Computed values

1. ordered Sn0.5Ge0.5Sb2Se4, atomically thin sheet: DFT-PBEsol mean distance to the nearest neighbour 2.766 Å, height between the outermost atoms 10.46 Å, lattice constant a 3.991 Å, lattice constant b 6.922 Å, mean distance from the Sb site to its 6 nearest neighbours 2.878 Å
2. FeSi5 in I4/mcm, -2% biaxial strain in the (001) plane: r²SCAN+rVV10 density of states within about 0.4 eV of the Fermi level 0.451 states/eV per atom, energy relative to the unstrained cell 11.18 meV/atom, mean in-plane stress, positive in tension -7.296 GPa
3. hexabromodisilane in R-3: TASK hole mass (harmonic mean over directions) 2.754 m_e
4. B-tantalum pentoxide in C2/c, +2% equibiaxial strain in (100), other strain components zero: evGW@r²SCAN calculated band gap 5.22 eV; vs expt.: unstrained Ta2O5 (phase not stated): band gap 3.9 eV
5. NbRh2Ru2W in Imm2: TM (remark: doubtful: it includes the strain energy of another functional's geometry) formation energy 0.13 eV/atom
6. Ti6C5Se in C2/m: SevenNet-0 (machine-learned potential) shear modulus (Hill average) 130.2 GPa, Young's modulus (Hill average) 323.9 GPa, Poisson's ratio (Hill average) 0.244, longitudinal speed of sound in a polycrystal 8.555 km/s, transverse speed of sound in a polycrystal 4.979 km/s, elastic Debye temperature 734.3 K
7. AuSTeY in R-3m, at the lattice parameters of LaAuSTe: SG4 density of states within about 0.2 eV of the Fermi level 0.025 states/eV per atom
8. ordered Zr1.5Ti1.5CN2 in Pmm2: DFT (r2SCAN) formation energy -1.65 eV/atom
9. Al2Mo2Ti in P4/mbm, -1.2% biaxial strain parallel to (110): DFT-PBEsol volume 15.0 Å³/atom
10. C10H24Cu2N4O8 in P-1, under 0.5 GPa: PBEsol+DMFT (remark: not the ground state) largest lasting moment of a d shell in the paramagnet 0.820 μB, largest instantaneous moment of a d shell 0.921 μB
11. Fe4W in I4/m: DFT-PBEsol (remark: doubtful; without LO-TO splitting) highest zone-center phonon frequency 306 cm-1
12. CaHgSr4 in P4/mmm: hybrid DFT (HSE06) density of states within about 0.2 eV of the Fermi level 0.939 states/eV per atom, shear modulus (Hill average) 8.04 GPa, Young's modulus (Hill average) 20.57 GPa, elastic constant C11 28.74 GPa, elastic constant C12 6.88 GPa, elastic constant C13 11.93 GPa